Computed values

Compound  System  Theory  Remark  Result
non-crystalline InGaZnO4  Zn atom (bonded to 5 O at 1.94 to 2.40 Å), defect-free, quenched sample 1  LAK on r²SCAN geometries  such values missed their lab check; a learned potential made the glass  QCC C_Q for Zn-67 -17.4 MHz
crystalline Si3Ge (P-4m2) with 3.8×10²⁰ cm⁻³ of As impurities at 3.12% Ge-site occupancy  ordered alloy, periodic array of neutral dopants, at the undoped r2SCAN lattice, no spin-orbit coupling  HSE06 on r²SCAN geometries  not checked against measurements  band velocity at the Fermi surface normalized to the undoped band's (corrected for the dopant array's band folding) 1.02; fraction of spectral weight remaining in the unfolded band at the Fermi surface (FS) 90 %; As character of the band at the Fermi surface 5.2 %; projected weight of the undoped band on the atom to be replaced, at the Fermi surface 1.3 %
clean Pt(111) vs. amorphous SiO2 with 4.1 OH/nm²  initial uptake of tricarbonyl(trimethylenemethane)ruthenium with no inhibitor, precursor at 10 Pa  transition-state theory on r²SCAN+rVV10 (no better than guessing on published processes)  this method missed its lab check on sticking probabilities; first steps on ideal surfaces, not a film's selectivity; one patch of a glass that a learned potential made; the limits are for a further step that takes 1 s or no time; the reference surface relaxed to a lower form; the slab has a lower form; this approach missed its lab check on selectivity; uptake on Pt(111) may be too high  lower limit of the common logarithm of the Pt(111)-to-SiO2 uptake-rate ratio at 250 °C 7.3; lower limit of the common logarithm of the Pt(111)-to-SiO2 uptake-rate ratio at 350 °C 7.0; upper limit of log10 of the uptake rate on Pt(111) over that on SiO2 at 250 °C 8.8; upper limit of log10 of the uptake rate on Pt(111) over that on SiO2 at 350 °C 10.3
oxygen vacancy (V_O) close to the interface between amorphous SiO2 and amorphous InGaZnO4 (model 2)  5.2 Å into the amorphous InGaZnO4 from interface 1, at a site bonded to 1 Ga + 1 In + 2 Zn, Fermi level at the VBM of amorphous InGaZnO4, against O2 molecules  HISS  one site in one model; not converged with the cell's size; not checked against measurements  formation energy of the +1 charge state 1.26 eV
carbon-doped oxide (SiCOH) with one CH3 per Si (amorphous Si22C22O33H66 model)  reaction Si-CH3 + H2O → Si-OH + CH4 of one molecule with one Si-CH3 bond, at one 1.84 Å bond picked as typical, with the attacked Si bonded to 3 O and 1 C, and the leaving C to 3 H and 1 Si at angles of 111°, 111° and 111° to the bond  PBE0-D3(BJ) on r²SCAN+rVV10 geometries  the glass is a bond-switching model  calculated zone-centre energy gap of the cell prior to the molecule's arrival 7.60 eV; calculated Γ-point band gap of the supercell in the pre-reaction complex 7.62 eV; calculated transition-state band gap at Γ 7.01 eV; calculated band gap Eg of the simulation cell (Γ point, product) 7.54 eV
thermal-mode ALD of NiSi, step 1 Ni(CH2CHCH2)2, step 2 SiHCl3, step 3 H2, on the NiSi(111) growth surface with both Ni and Si in the terminating layer  doses: 10 Pa for 2 s then 100 Pa for 10 s then 100 Pa for 10 s, with 5 s purges  a mean-field microkinetic model on optB88-vdW//rev-vdW-DF2 (worse than guessing on published processes)  this model missed its lab check; growth from the precursor alone may be false; the model has no sink for the precursor's carbon, so any that stays limits growth; self-limited growth, off the film's composition, with solid C favoured  net areal density of Ni atoms added per cycle at 300 °C 1.1 atoms/nm²; net areal density of Si atoms added per cycle at 300 °C 0.00 atoms/nm²
gaseous Bi(NH2)  name: amidobismuth  r²SCAN-D4//ωB97X-D3(BJ)  not checked against measurements  IP_vert 7.50 eV; adiabatic ionization energy 7.39 eV; vertical EA 0.80 eV; adiabatic electron affinity Eea 0.93 eV; vertical electron detachment energy of the anion 0.92 eV
gaseous CrI3  -  PBE0-D3(BJ)  -  dipole moment 0.00 D; energy of the highest-lying occupied molecular orbital -7.58 eV; calculated HOMO-LUMO separation 2.76 eV; ZPE 5.5 kJ/mol; molar entropy under standard conditions of pressure, 298 K 392 J/(mol K); harmonic wavenumber of the strongest infrared band 327 cm⁻¹